r2SCAN+U predicts that VCrSr2O6 (Fm-3m) has a largest local moment of 2.26 Bohr magnetons, a saturation magnetisation μ_0M_s of 0.00 T and a magnetic energy difference ΔE = E_other − EFM (lowest-energy other order) of -56 meV per magnetic atom.
r²SCAN predicts that GeSb2Te (R-3m) has an E_form of 0.0 eV atom⁻¹.
r²SCAN predicts that AlBO3 (Pbca) (nonmagnetic calculation) has a density ρ of 3.69 g/cm³ and a cohesive energy (E_coh) of 6.57 eV atom⁻¹.
r2SCAN+rVV10 predicts that the (111) surface of MnTaTe (F-43m) (no spin) (remark: may be polar) has a surface energy per unit area of 2.0 J/m2.
GGA-PBEsol gives Ga2Ru2LaB (P4/mmm) a cell volume per atom of 16 Å³/atom.
r²SCAN gives Al4Ge (R-3m) a net magnetic moment μ of 0.0 μB/atom.
r²SCAN predicts that Zn2AsI (I-42d) has a net magnetic moment μ of 0.0 μB/atom.
GGA-PBEsol predicts that Sc8N7 (Fm-3m) has a cell volume per atom of 12 Å³/atom.